DFT results

- ordered Cd0.2Zn0.8S [P3m1, #156]: r²SCAN spontaneous electric polarisation (Ps) 63.0 μC cm⁻², ferroelectric switching barrier (upper bound) 183 meV/atom, polar double-well depth (upper bound) 183 meV/atom, upper bound on the theoretical polarization switching field 45.6 MV/cm, energy difference ΔE (non-polar reference minus polar structure) 183 meV/atom
- Bi3O4F [C2, #5]: r²SCAN spontaneous electric polarisation (Ps) 6.7 μC cm⁻², ferroelectric switching barrier (upper bound) 0.2 meV/atom, polar double-well depth (upper bound) 0.2 meV/atom, energy difference ΔE (non-polar reference minus polar structure) 0.2 meV/atom